magnesium oxide (MgO), vacancy on the Mg sublattice next to N on the O site, charge -1, spin 1, about C2v symmetry, nucleus: Mg with 5 O at 2.03 to 2.15 Å and 1 N at 2.19 Å, 2.19 Å from the atom with the most spin, mean of 4 alike by hybrid DFT (HSE06) (remark: the isotropic part lacks core polarization) => ²⁵Mg Fermi contact term a_iso 1.47 MHz, b(²⁵Mg) = (A∥ − a)/2 -0.56 MHz
4H-silicon carbide, P on the C site next to Mg on the Si site, 4H polytype, charge +1, spin 1, on the quasi-cubic site of C and the quasi-cubic site of Si, about Cs symmetry, nucleus: Mg with 4 C at 2.02 to 2.44 Å and 1 P at 2.36 Å, part of the defect, 2.11 Å from the atom with the most spin by PBEsol on HSE06 geometries (remark: the isotropic part lacks core polarization) => ²⁵Mg Fermi contact term a_iso -0.07 MHz, b(²⁵Mg) = (A∥ − a)/2 -1.03 MHz
theta-alumina, H interstitial defect next to Mg on the Al site, charge -1, spin 1/2, on the Al site with 6 O at a mean 1.93 Å, about C1 symmetry, nucleus: Mg with 6 O at 1.97 to 2.12 Å, part of the defect, 2.52 Å from the atom with the most spin by PBEsol on HSE06 geometries (remark: this charge is never the stable one; the isotropic part lacks core polarization) => ²⁵Mg Fermi contact term a_iso 0.84 MHz, b(²⁵Mg) = (A∥ − a)/2 -0.14 MHz
monoclinic zirconia, Mg on the Zr site next to Cl on the O site, charge 0, spin 1/2, on the O site with 3 Zr at a mean 2.09 Å, about C1 symmetry, nucleus: Mg with 5 O at 1.95 to 2.45 Å and 1 Cl at 2.34 Å, part of the defect, 2.33 Å from the atom with the most spin by PBEsol on HSE06 geometries (remark: this charge is never the stable one; the isotropic part lacks core polarization) => ²⁵Mg Fermi contact term a_iso 1.01 MHz, b(²⁵Mg) = (A∥ − a)/2 -0.18 MHz